Calculated properties

gaseous Sc(C12H19N2)(C5H5)2 (C12H19N2 has SMILES CC(C)N=C([N-]C(C)C)C1=CC=CC1), from the crystal with space group P21/c, 4 formula units per primitive cell, hypothetical packing copied from the Y analogue / rev-vdW-DF2 / total dipole moment μ_tot: 2.39 D / average Sc–N bond length: 2.199 Å / average Sc–C bond length: 2.507 Å
first intermediate in the cleavage of the Al–O bond of the Al2O3 cluster model AlCl2(H2O)-OAl(OH)2(H2O) by HF2⁻ in water, 3 further explicit waters, etchant at 1 mol/L, a path on which the metal first binds the new group; at this point: with the bond whole and a new group other than water on the metal / ωB97M-V/SMD//B3LYP-D4 / Al-O Wiberg bond order (bond to the leaving group): 0.36 / charge of the central Al in Knizia's intrinsic atomic orbital scheme: 1.23 e / leaving O atom charge (IAO): -0.90 e / new-bond Al–F Wiberg index: 0.42
alpha-quartz GeO2 (P3121), Al at the Ge position, q = 0, S = 1/2, approximately C1 symmetry / PBEsol on HSE06 geometries (remark: HSE06, which gave the structure, may spread the hole too far) / N↑ − N↓ summed over all Al atoms: -0.01 electrons / N↑ − N↓ summed over all Ge atoms: -0.01 electrons / N↑ − N↓ summed over all O atoms: 1.02 electrons
hydroxylated monoclinic HfO2(-111), with 2.3 terminal OH and 2.3 bridging OH per nm², after 4.6 exchanges per nm² of OH for F, one impact of a neutral 50 eV Ar atom, incident along the normal, aimed at a point 0.1 Å from the highest Hf atom, on a line that passes 1.88 Å from F 0.6 Å above the top and 0.10 Å from Hf 0.4 Å below the top, slab at 0 K / r2SCAN molecular dynamics (remark: the pseudopotentials make the closest collision's repulsion too high; one trajectory, not a mean) / kinetic energy of the retained atoms at the end of the 429 fs run: 8.21 eV / final potential energy gain after 429 fs: 12.03 eV / energy dissipated by the damping representing the surrounding solid by the end of the 429 fs run: 8.91 eV
gaseous LaMeCl2, name: dichloro(methyl)lanthanum / binary-encounter-Bethe (BEB) theory on G0W0 levels//ωB97X-D3(BJ) (remark: not checked against measurements) / total electron impact ionisation cross-section at 70 eV: 16.6 Å² / total electron impact ionisation cross-section at 100 eV: 15.7 Å² / total electron impact ionisation cross-section at 200 eV: 12.0 Å² / total electron impact ionisation cross-section at 500 eV: 6.78 Å² / total electron impact ionisation cross-section at 1000 eV: 4.05 Å²
AlN (space group P6_3mc) doped with 6.7×10²⁰ cm⁻³ of Se replacing 1.39% of the N atoms, periodic neutral dopants, r2SCAN lattice of the undoped material, dopant site symmetry m, SOC not included / r²SCAN (remark: not checked against measurements) / shift of the valence band maximum on doping, referenced to the host atomic cores: 0.026 eV / spectral weight retained by the valence band edge: 76 % / Se share of the VB edge: 7.4 % / minority-minus-majority spin splitting of the valence band maximum (VBM): 0.009 eV / conduction-band shift ΔEc relative to the undoped crystal, aligned at the host cores: 0.026 eV / spectral weight retained by the conduction band edge: 83 %
bare Co(0001), Br atom (bonded to Hf, and to 3 Co of the surface; one of 2 alike) of intact adsorbed HfBr4, coverage 1.19 per nm² / r2SCAN ΔSCF on r2SCAN+rVV10 geometries (remark: not checked against measurements) / Br 3d5/2 BE shift (after adding the work function of the surface without adsorbates, reference: Br attached to Hf in HfBr4 vapor): -1.74 eV / Br 3d5/2 BE shift, initial-state part (adsorbate-free surface WF added, reference: Br bonded to Hf in gas-phase HfBr4): 0.83 eV / Br 3d5/2 BE shift due to final-state effects, referenced to Br bound to Hf in HfBr4 vapor (WF of the adsorbate-free surface added to the BE): -2.57 eV
pristine (001) facet of m-ZrO2, C atom (in C2H5O; bonded to 2 H, O and C) of reacted EtOH (split into C2H5O (on Zr) and H (on O)), 0.93 nm⁻² coverage / r2SCAN+rVV10 (remark: the surface is metastable, as it has a lower form; other products may be lower) / C-H bond distance: 1.10 Å / C-O bond distance: 1.42 Å / internuclear distance of the carbon-carbon bond: 1.51 Å / vertical distance above the highest heavy atom of the adsorbate-free surface: 1.9 Å
a-Ga2O3:H_i, realization no. 3 of the 180-atom cell, electron chemical potential at the CBM, atomic reference ½H2 / HSE06 (remark: a learned potential made the glass; the activation energy is too high, to judge by measurements) / E_f + Em (lowest formation energy, long-range migration barrier), q = +1: 0.85 eV
silicon at the Σ5 (001) twist grain boundary in body-centered cubic tungsten, 1.00 nm² per solute atom / RPBE (remark: only its sign in r2SCAN was checked against measurements) / ΔW_sep per solute atom (Rice-Wang), solute at the most stable site of either fracture surface, negative for embrittlement: -1.25 eV
BiSbTe3 (P2/m), interstitial Pt, an ordered alloy / r2SCAN+rVV10 / net atomic charge of Pt from Bader analysis, defect charge state 0: -0.54 e
gaseous NbFCl3, name: trichlorofluoroniobium / G0W0@ωB97X-D3(BJ)//ωB97X-D3(BJ) (remark: not checked against measurements) / ionisation energy of occupied level 7, counted from the highest, degenerate levels grouped: 13.7 eV / ionisation energy of occupied level 8, counted from the highest, degenerate levels grouped: 13.7 eV / ionisation energy of occupied level 9, counted from the highest, degenerate levels grouped: 13.9 eV / ionisation energy of occupied level 10, counted from the highest, degenerate levels grouped: 16.1 eV / ionisation energy of occupied level 11, counted from the highest, degenerate levels grouped: 16.6 eV / ionisation energy of occupied level 12, counted from the highest, degenerate levels grouped: 25.0 eV
one Se atom on free-standing monolayer h-BN with a Stone-Wales defect, the relaxed defect's two sides differ, and one is called the upper, at its deepest site / HSE06-D3(BJ) on r2SCAN+rVV10 geometries (remark: bonds of the sheet break open; new bonds form within the sheet; a lower site may be missing; the atom heals the defect) / theoretical electronic bandgap at the Gamma point (periodic sheet, 72 atoms): 3.61 eV
AlH(CH3)2* dissociation into Al(CH3)2* and H* on Al-terminated RuAl(100) with 5.6 preadsorbed Cl atoms per nm², slab area 1.07 × 10⁻¹⁴ cm² per cell / rev-vdW-DF2 (remark: this method puts whole depositions too far uphill; the search may have missed a lower arrangement of the layer) / reaction energy relative to isolated adsorbed species, without coadsorbate interactions: -0.06 eV
wurtzite GaN, Ni at the Ga position, q = -1, S = 2/2, without phonon–carrier scattering, orientational average / r2SCAN + T-matrix and Boltzmann transport (remark: this method missed its lab check on dopants that give free carriers; the defect's scattering is probably a little low; leaves out scattering by the defect's spin or reorientation) / lattice thermal conductivity at room temperature for a defect concentration of 1 × 10¹⁷ cm⁻³: 240 W/mK / lattice thermal conductivity κL (300 K, 1e18 defects/cm³): 237 W/mK / phononic thermal conductivity at room temperature with 1 × 10¹⁹ defects per cubic centimetre: 216 W/mK / lattice contribution to the thermal conductivity at room temperature with 1 × 10²⁰ defects per cm³: 132 W/mK / 300 K lattice thermal conductivity at a defect density of 1E21 cm-3: 46.1 W/mK
C_2O≡Si• near the interface of SiO2 on 3C-SiC(001), 0.8 Å into the 3C-SiC from interface 1 / TASK (remark: one site in one model; one charge is only metastable; the same calculation in HSE06 failed its lab check) / transition level above valence band of 3C-SiC (0/-1): 2.45 eV